Computed values

Formula; Space group; Case; Theory; Remark; Result; expt.
Zn2SeTe; P-4m2, No. 115; -; PW91; -; atomic volume 26.4 Å³/atom; -
Si3C5; -; sheet, -1.6% biaxial strain in its plane; DFT-r2SCAN; -; computed E_gap 0.65 eV; -
CrTi5ZrN7; I4mm, No. 107; -; DFT-PBEsol; -; "lattice parameter a 3.017 Å; cell parameter along the c axis 29.62 Å; theoretical density 5.920 g cm⁻³; ⟨dNN⟩ 2.054 Å; minimum distance from Ti to its nearest neighbors 1.962 Å; largest Ti–ligand distance in the first coordination shell 2.313 Å"; -
ScLaLuAlO6; R3, No. 146; -; DFT (LDA); doubtful; orientationally averaged effective hole mass (harmonic average) 1.156 m_e; -
HfZrO4; P-4m2; +1% uniaxial strain along [110]; DFT-PBEsol; -; static relative permittivity 64.7; Hf0.5Zr0.5O2 (alloy, Pca21): static permittivity 36 (10 nm film, 1 kHz, zero bias, oxygen-rich (10 s ozone dose), ferroelectric, small-signal capacitance)
TaNb3As2Sb2; Cm, No. 8; -; DFT-PBE; -; average distance from the Sb site to its 6 nearest neighbors 2.816 Å; -
Hg2P3Cl; C2/c; -0.8% uniaxial strain along [100]; DFT (LDA); -; computed Eg^dir 1.571 eV; -
Zr2CS2; I4/mmm, No. 139; -; DFT (LDA); -; ΔHf -0.93 eV/atom; -
Y3ScNi4Sb4; P-43m, No. 215; -; DFT-PBEsol; -; "theoretical density 7.139 g cm⁻³; ⟨dNN⟩ 2.670 Å; lattice parameter a 6.218 Å; average distance from the Sc site to its 4 nearest neighbors 2.625 Å"; -
YScO3; P63/mmc; +2.4% biaxial strain in the (10-10) plane, other dimensions held; PET-MAD-S 1.6 (machine-learned potential); -; "energy difference ΔE with respect to the unstrained lattice 15.63 meV/atom; mean in-plane stress (negative in compression) 7.407 GPa"; -
LaH3; Fm-3m; +1% uniaxial strain along [110]; DFT-PBEsol; -; lowest zone-center optical phonon frequency (negative if imaginary) 330.3 cm^-1; -
RhCo2Pt3; P4/mmm, No. 123; +0.5% uniaxial strain along [100]; MACE-MPA-0 (machine-learned potential); -; atomic volume 14.1 Å³/atom; -